Calculated properties

β-Si3N4 (0001) facet functionalized with OH at 6.0/nm² and NH at 6.0/nm², C atom (in C16H40N4Ta, which has no bond to the surface; bonded to 2 H, N and C; one of 6 alike) of reacted Ta(NtBu)(NEt2)3 (turned into C16H40N4Ta (with H from the slab, with no bond to the surface)), coverage = 0.67/nm2; HSE06 ΔSCF on r2SCAN+rVV10 geometries (remark: its lab check passed, but had no case like this; the surface is metastable, as it has a lower form; other products may be lower); binding energy Eb of the carbon 1s level with respect to the vacuum level of the surface without adsorbates (calibrated to one measured line) 291.68 eV
additional manganese atom in the amorphous HfSiO4 matrix, charge q = +2, EF − E_VBM = Eg/2, mean of the per-cell minimum-energy sites; r²SCAN (remark: not checked against measurements; a learned potential made the glass); solution energy with respect to elemental bulk Mn -1.01 eV; solution energy referenced to the isolated Mn atom -4.23 eV
MgO, complex of Ga incorporated on the Mg sublattice and N incorporated on the O sublattice, net charge +1, spin state S = 1/2, defect symmetry ~C2v; HSE; sum of Ga atomic spin populations -0.01 electrons; sum of Mg atomic spin populations 0.06 electrons; sum of N atomic spin populations 0.79 electrons; sum of O atomic spin populations 0.16 electrons
reaction RuO(cymene)* → Ru(cymene)* + O* on Ru(10-11), cymene: p-cymene; optB88-vdW//rev-vdW-DF2 (remark: this method puts whole depositions too far uphill; an adsorbate's ring lies on the surface, and has nearly left its metal); surface reaction energy ΔE, each adsorbate in its own cell -0.51 eV
oxygen-vacancy–hydrogen complex near the interface of SiO2-capped polar GaN, interface 2, GaN (000-1) (N face)/amorphous SiO2, d = 1.4 Å into the SiO2; TASK (remark: one site in one model; the passivant doesn't stay bonded at the defect; a nearby site is lower; a lower state of another sort isn't counted; includes a wider rearrangement of the stack; the same calculation in HSE06 missed its lab check); defect transition level (+3/+1) above EV of GaN 1.33 eV
α-cristobalite SiO2(101) with 4.9 single silanols per nm², band of the O-H stretch of hydrogen-bonded OH bonded to Si (the higher in wavenumber of 2 such; one mode per cell) at the reacting site before the step Ge-O-H* + HfCl4 → Ge-O-HfCl3* + HCl (earlier: GeCl4 binds at O-H and loses Cl as HCl, then H2O replaces the grafted group's Cl with OH, releasing HCl (three times)), 1.6 nm² cell; GGA-PBEsol (remark: not checked against measurements; rough, from few k-points); total in-plane IR intensity per cell (both components added) 530 km/mol
the reaction BH2OCH(CH2N(CH3)2)(CH3)* → dmap* + BH2* on Ni(111), dmap: 1-dimethylamino-2-propoxide; optB88-vdW//rev-vdW-DF2 (remark: the same calculation in rev-vdW-DF2 missed its lab check; a lower, chelated state may have been missed); activation barrier relative to the adsorbed reactant 1.02 eV
ordered In0.5Al0.5P (P-4m2, no. 115), C incorporated on the Al sublattice; r²SCAN; Q_Bader(C), q = +1 -1.02 e; Q_Bader(C), q = 0 -1.49 e; Q_Bader(C), q = -1 -1.76 e
N on O's site near the interface of amorphous SiO2 on amorphous InGaZnO4, 0.8 Å into the amorphous InGaZnO4 from interface 1, at a site bonded to 1 Ga + 1 In + 1 Si; TASK (remark: one site in one model; includes a wider rearrangement of the stack; not converged with the cell's size; an unsure charge correction; the same calculation in HSE06 missed its lab check); U_eff (q = +4) -1.61 eV; U_eff (q = +3) 1.31 eV
monoclinic ZrO2, complex of C incorporated on the O sublattice and C incorporated on the O sublattice, charge +1, at a 3-fold site of O, C1 symmetry, atom: the other of the defect's two C, with 1 C and 3 Zr as neighbours; r²SCAN; largest principal self-force constant with all other atoms frozen 63.8 eV/Å²; middle eigenvalue of the on-site force-constant matrix with all other atoms held fixed 8.50 eV/Å²; lowest eigenvalue of the single-atom Hessian (all other atoms frozen) 7.15 eV/Å²
a-InGaZnO4 at a low density of 4.75 g/cm³, O atom (of a hydroxyl; neighbours Zn at 1.93 Å (which has 4 O), In at 2.06 Å (5 O); H at 0.972 Å; 0.97 Å from the defect) at interstitial H (charge -1; as a hydroxyl; nearest metals In at 2.5 Å, Zn at 2.7 Å, Zn at 2.7 Å, In at 3.6 Å and Ga at 3.6 Å); r²SCAN (remark: not checked against measurements; a learned potential made the glass; metals trap two of the electrons, and in HSE06 such forms are almost never as stable as charge +1; without the cell's charged background, about 0.2 eV higher per unit of positive charge; with the core hole its sign may differ); initial-state contribution to the O 1s binding energy shift from the average over O atoms in the defect-free film 0.27 eV; initial-state O 1s core-level shift (CLS) from the same atom's binding energy in the pristine structure 0.69 eV
GaN(0001) with three F for every four top Ga atoms, after adsorption of 3.8 HF per nm², 1.05 nm² slab cell; HSE06//r2SCAN+rVV10 (remark: a rebuilt layer, which a real surface needn't reach; the polar slab has an unscreened field); surface-modification-induced change in vacuum level relative to the electrostatic potential at the slab center -0.72 eV
monoclinic HfO2 (P21/c), vacancy of O next to interstitial H, on the O site with 4 Hf neighbours at a mean 2.20 Å, net spin 0 μB at charge -1 and 1 μB at charge -2; HISS (remark: such values missed their lab check); energy released on relaxing charge state -1 from the equilibrium geometry of charge state -2 to its own 0.85 eV; Huang–Rhys factor S for relaxation in charge state -1 from the geometry of charge state -2 22; ħω_eff, charge state q = -1, along the -1/-2 configuration coordinate 30 meV; energy released on relaxing charge state -2 from the equilibrium geometry of charge state -1 to its own 0.76 eV; Huang–Rhys factor S for relaxation in charge state -2 from the geometry of charge state -1 20; ħω_eff, charge state q = -2, along the -1/-2 configuration coordinate 29 meV
gaseous Mo(NtBu)(OH)2, name: (tert-butylimido)dihydroxomolybdenum; G0W0@ωB97X-D3(BJ)//ωB97X-D3(BJ) (remark: not checked against measurements; a ground state's spin is unsure); vertical ionization energy from occupied level 13 (counted from the HOMO, degenerate levels as one) 15.7 eV; vertical ionization energy from occupied level 14 (counted from the HOMO, degenerate levels as one) 17.0 eV; vertical ionization energy from occupied level 15 (counted from the HOMO, degenerate levels as one) 18.0 eV; vertical ionization energy from occupied level 16 (counted from the HOMO, degenerate levels as one) 22.5 eV; vertical ionization energy from occupied level 17 (counted from the HOMO, degenerate levels as one) 23.2 eV; vertical ionization energy from occupied level 18 (counted from the HOMO, degenerate levels as one) 26.9 eV
aqueous conversion of [Pb(H3SiO4)(OH)(H2O)2] (seesaw, singlet, ligand bound by 1 O, protonated at O ×3) to [Pb(H2SiO4)(H2O)] (trigonal pyramidal, singlet, ligand bound by 2 O, protonated at O ×2), balanced by liquid water; ligand, in any protonation state: silicate; PBE0-D3(BJ)/SMD//B3LYP-D4 with no outer waters (remark: not checked against measurements); ΔG° at 25 °C 13.9 kJ mol⁻¹
SiH2I2(ads) → SiH2I(ads) + I(ads) over EtCp-precovered (1.9 per nm²) Co/Si-terminated CoSi(100), slab cell with a surface area of 1.56 nm²; r2SCAN+rVV10//rev-vdW-DF2 (remark: the same calculation in rev-vdW-DF2 missed its lab check on clean surfaces' barriers; the barrier may be too low, as DFT didn't follow the whole path; the slab's lower magnetic state isn't used); reverse Ea relative to isolated adsorbed products 1.73 eV; ETS relative to the gas-phase reactant -1.74 eV